DLPNO-CCSD(T)/CBS//B3LYP-D4 plus ωB97M-V/SMD solvation gives hydrolysis of the Si-O bond in SiF<sub>3</sub>-OB(OH)<sub>2</sub> (a borosilicate glass cluster model) by water in aqueous solution (associative pathway in pure water, 3 extra explicit H2O) (remark: this method missed its lab check; in ωB97M-V/SMD it lies below a neighboring minimum, so is no barrier from that side) a ΔG‡(TS2, H transfer) measured from the separated reactants at 25 °C of 18.2 kJ mol⁻¹ and a relative Gibbs energy of TS4 (Si-O bond breaking, 25 °C, separated reactants set to zero) of 24.1 kJ mol⁻¹.
rev-vdW-DF2 gives the band of the Hf-Cl stretch of Cl bonded to Hf (the higher in wavenumber of 2 such; one mode per cell) at the reacting site after the step O-HfCl3* + N2H4 → O-HfCl2(NHNH2)* + HCl (earlier: HfCl4 binds at O-H and loses Cl as HCl) on α-cristobalite SiO<sub>2</sub>(101) slab bearing 4.9 single silanols (≡Si-OH) per square nanometer of surface (A<sub>cell</sub> = 1.6 nm²) (remark: the product may have lower forms) an average bond length for the stretching mode of 2.356 angstrom.
LAK on r2SCAN geometries predicts that an In atom (bonded to 5 O; to 6 O without the defect; 2.56 Å from the defect) at an O vacancy holding two H (charge 0; as two H on metals; the missing O was bonded to 3 In and 1 Ga; nearest metals Ga at 1.7 Å, In at 2.1 Å, In at 2.3 Å, In at 2.6 Å and Zn at 3.4 Å) in non-crystalline InGaZnO<sub>4</sub> (remark: such values missed their lab check, which had only other elements; a learned potential made the glass) has an indium-115 quadrupolar coupling C_Q of 145 MHz.
ωB97X-D3(BJ) gives gaseous TaCl5(thf) (name: pentachloro(tetrahydrofuran)tantalum) a shortest distance from the central tantalum atom to a ligand chlorine atom of 2.264 angstrom, a max. central atom-ligand distance d(Ta-Cl) of 2.329 angstrom, a distance between the tantalum and oxygen atoms of 2.219 angstrom, a minimum Cl-Ta-Cl angle of 89 °, a largest Cl–Ta–Cl bond angle of 169 ° and a θ<sub>min</sub>(Cl–Ta–O) of 84 °.
PBE0-D3(BJ) gives the gas-phase reaction AlMe2Cl(NCMe) → AlMe2Cl + MeCN (NCMe: acetonitrile) a d<sub>reactant</sub>(Al-N), leaving ligand of 2.034 angstrom, a total WMBO to the leaving ligand of 0.42, a relaxed bond stiffness (inverse compliance) of the bond being cleaved of 92 N/m, an atoms-in-molecules (AIM) charge on the leaving ligand in the reactant of 0.00 e and an electronic dissociation energy to unrelaxed fragments of 110 kJ mol⁻¹.
ωB97M-V//r2SCAN+rVV10 gives the ligand transfer F* + AlCl(CH3)2 → Cl* + AlF(CH3)2, which hands Cl to a top Zr atom (originally bonded to 6 F) on beta-ZrF<sub>4</sub> (100) (A = 1.54 nm² per surface cell) (remark: not checked against measurements) an adsorption energy before reaction (negative if bound) of -1.74 eV, an overall reaction energy, separated reactants to separated products of 0.06 eV, a reaction energy before product desorption, relative to the separated reactants of -1.68 eV and a product desorption energy of 1.74 eV.
ωB97M(2) with measured sublimation enthalpies predicts that the reaction Mo(C6H6)(CO)3(g) + 3/4 CH3CH(CH3)OH(g) → Mo(s) + 5/4 C6H6(g) + 3/4 CH3C(CH3)O(g) + 3/2 CO2(g) (remark: the same calculation in ωB97M-V missed its lab check) has an enthalpy of reaction at 298 K of -0.90 eV.
PBE0-D3(BJ)//ωB97X-D3(BJ) gives the MoO<sub>2</sub>F<sub>2</sub>···H pre-reaction complex for gas-phase abstraction leading to MoO<sub>2</sub>F + HF (spin multiplicity 2) (remark: not checked against measurements) an enthalpy minus the summed enthalpies of the isolated reactants, all at 298 K of -0.8 kJ mol⁻¹.